DFT results

Task: estimate the PBEsol result for Mo₂CoSi₂ (C2/m) (on the lattice of CoTi2Si2).
Answer: calculated bandgap energy 0.00 eV

Task: estimate the r²SCAN50 result for Al3VO7 (R3m).
Answer: calculated bandgap energy 8.49 eV

Q: What does HSE06 give for PtSrO₃ (P6₃/mmc) (remark: doubtful)?
A: The calculated bandgap energy is 3.43 eV.

Task: estimate the HSE06 result for SnCdBeGeP₄ (I-4) (on the lattice of BeCdSnSiP4).
Answer: calculated bandgap energy 1.48 eV

Q: What does HSE06 give for InCoHf₂ (P4/mmm) (no spin)?
A: The calculated bandgap energy is 0.00 eV.

Task: estimate the HSE03 result for FePd₂Ni (P4/mmm) (+2% biaxial strain in the (001) plane).
Answer: calculated bandgap energy 0.00 eV

Q: What does HSE06 give for MoCr₄Nb₂Ta (Pmmm)?
A: The calculated bandgap energy is 0.00 eV.

Q: What does PBEsol+SOC give for CuUKTe₃ (Cmcm)?
A: The calculated bandgap energy is 0.00 eV.